Computed values

amorphous Ga-Zn oxide (Ga:Zn = 1:2), Zn atom (with a share of the trapped electrons; neighbours O at 1.91, 2.05 and 2.31 Å; nearest metal Zn at 2.34 Å; 4.9 Å from the defect) at interstitial H (charge -1; as a hydroxyl; nearest metals Zn at 2.4 Å, Zn at 2.4 Å, Zn at 2.4 Å, Zn at 2.7 Å and Ga at 2.9 Å) by r2SCAN (remark: such values missed their lab check; a learned potential made the glass; it may ionize in a larger cell; metals trap two of the electrons, and in HSE06 such forms are almost never as stable as charge +1; includes a lasting rearrangement of the glass; the sign means little, as η is near 1) → ⁶⁷Zn NMR quadrupolar coupling parameter C_Q -29.2 MHz, quadrupole asymmetry parameter η 0.96
diamond cubic Si (Fd-3m), interstitial Be, charge +1, spin 1/2, about D3d symmetry, nucleus: Si with 4 Si at 2.35 to 2.36 Å, 3.56 Å from the atom with the most spin, mean of 6 alike by r²SCAN on HSE06 geometries (remark: the isotropic part lacks core polarization) → Fermi-contact hyperfine coupling a for silicon-29 -28.5 MHz, axial component b of the ²⁹Si hyperfine tensor (A∥ = a + 2b) -1.73 MHz
Me3SiNMe2/bare NiO(100), 0.73 intact molecules per nm² by rev-vdW-DF2//r²SCAN+rVV10 (remark: not checked against measurements; no Hubbard U) → binding energy to the surface (negative if bound) -1.18 eV
gaseous Sc(N(CH3)2)2Br by ωB97X-D3(BJ) → total dipole moment 3.53 D
amorphous In-Ga oxide (In:Ga = 2:1), O atom (bonded to 4 In; 3.18 Å from the defect) at an O vacancy with one H 2.6 Å away (charge -1; as H on metal; the missing O was bonded to 2 In and 1 Ga; the metals nearest to the vacant site are In at 1.4 Å, In at 1.9 Å, Ga at 2.2 Å, In at 3.4 Å and In at 3.4 Å) by r2SCAN (remark: not checked against measurements; a learned potential made the glass; metals trap two of the electrons, and in HSE06 such forms are almost never as stable as charge +1; without the cell's charged background, about 0.2 eV higher per unit of positive charge; with the core hole its sign may differ) → initial-state O 1s core-level shift (CLS) from the mean O binding energy in the defect-free film -0.54 eV, initial-state O 1s core-level shift (CLS) from the same atom's binding energy in the pristine structure -0.35 eV
monoclinic ZrO2 (P21/c), Ir on Zr's site, charge +1, spin 1, about C1 symmetry, nucleus: Zr with 7 O at 2.04 to 2.27 Å, 3.21 Å from the atom with the most spin by PBEsol on HSE06 geometries (remark: hardly checked against measurements for such a metal; the ground state is unsure; the isotropic part is numerically unsure by about 3 MHz; the isotropic part lacks core polarization) → isotropic hyperfine parameter a for zirconium-91 -11.7 MHz
reaction Ni(CH2CHCH2)(Cp)* → Ni(CH2CHCH)(Cp)* + H* on Si-terminated NiSi2(111) precovered with 5.2 H per nm², simulation cell of 1.15 nm² in the surface plane by r²SCAN+rVV10//rev-vdW-DF2 (remark: the same calculation in rev-vdW-DF2 missed its lab check on clean surfaces' barriers) → E_a from the adsorbed reactant 1.25 eV, E_TS relative to the gas-phase reactant -0.51 eV
anatase TiO2, titanium-site iron, spin magnetic moments of 3 and 4 μB in charge states +1 and 0, respectively by HISS + one-dimensional multiphonon theory with HSE06 coupling (remark: the same atoms are lower as another defect; the host also self-traps holes; from an extrapolated curve; such values missed their lab check badly, and real capture can be far faster) → direct non-radiative multiphonon capture cross-section for holes at 300 K, defect initially in charge state 0 1.1e-16 cm²